formula	space group	theory	remark	phonon-limited resistivity at 295 K (along a) [μΩ cm]	phonon-limited resistivity at 295 K (along c) [μΩ cm]	phonon-limited resistivity at 295 K (averaged over directions) [μΩ cm]
rhombohedral Ni-Au-Sn compound Ni₂AuSn₄	R3̄m	RPBE + Boltzmann transport	the same calculation in r2SCAN missed its lab check	10.9	23.1	13.2